DFT results

MoPd3 (I4/mmm) by PET-MAD-S 1.6 (machine-learned potential) → elastic constant C44 105.3 GPa, Poisson's ratio (Hill average) 0.319, longitudinal speed of sound in a polycrystal 5.006 km/s, transverse speed of sound in a polycrystal 2.580 km/s, elastic Debye temperature 350.0 K